Simulation summary

crystal  symmetry  method  result
Ca$_{2}$AlTaO$_{6}$  P4mm  HSE06  theoretical E$_{g}$ (direct) 4.77 eV; theoretical band-gap energy (incl. SOC) 4.22 eV; theoretical direct gap E$_{g}$,dir with spin-orbit coupling included 4.64 eV
Cs$_{4}$Mo$_{5}$O$_{15}$(P$_{2}$O$_{7}$)  C222$_{1}$  r2SCAN  density of states effective mass for electrons 7.5 m_0; N$_{c}$ at 300 K 5.1e+20 cm^-3; ΔE to next CB 0.00 eV; effective hole mass for density of states calculations 13 m_0; valence-band effective DOS at 300 K 1.1e+21 cm^-3; energy separation ΔE to the next valence band 0.00 eV